When CuRhF6 [P-31c] is calculated with AM05, the calculated largest Eg near the Fermi energy is 1.196 eV and the calculated highest occupied to lowest unoccupied eigenvalue gap is 0.000 eV.
We ran GW (G0W0@r²SCAN) on H2InAsO5 [P-1] and found that its calculated largest Eg near the Fermi energy is 4.981 eV and its calculated highest occupied to lowest unoccupied eigenvalue gap is 4.981 eV.